First-principles data

crystal & space group & theory & lattice parameter a [Å] & cell length c [Å] & density [g/cm3] & nearest-neighbor distance averaged over all atoms [Å] & shortest interatomic distance [Å] \\
\hline
ordered Mg$_{0.25}$Cd$_{0.75}$S$_{0.25}$Te$_{0.75}$ & P3m1, #156 & HSE06 hybrid DFT & 4.492 & 14.70 & 5.018 & 2.715 & 2.544 \\